First-principles data

the gas-phase abstraction WCl5 + SiH3 → WCl4 + SiH3Cl by ωB97X-D3(BJ) → ΔS_r(T = 298 K, P = 1 bar) 7.3 J/(mol K), ΔZPE of reaction 8.6 kJ mol⁻¹
vacant O site in amorphous In–Ga–Zn oxide (In:Ga:Zn = 1:3:6), site-averaged, E_F at the CBM, relative to ½O2 by HSE06 (remark: a learned potential made the glass; not checked against measurements) → E^f (q = +2) 3.88 eV
wurtzite ZnO (P63mc), N on O's site, charge +2, spin 1/2, about Cs symmetry, nucleus: O with 1 N at 1.36 Å and 1 Zn at 2.00 Å, 1.36 Å from the atom with the most spin by DD-PBE0 on HSE06 geometries (remark: this charge is never the stable one) → Fermi contact hyperfine coupling a_iso of ¹⁷O -33.8 MHz, anisotropic ¹⁷O hyperfine coupling constant b (A∥ = a + 2b) -60.9 MHz, ¹⁷O nuclear quadrupole coupling e²Qq/h -10.9 MHz, net spin within the atom's Voronoi cell 0.351 electrons
gaseous CHClBrI, name: bromochloroiodomethane by ωB97X-D3(BJ) → θ_Br-C-I 111 deg, θ_Cl-C-H 108 deg, θ_Cl-C-I 112 deg, θ_H-C-I 107 deg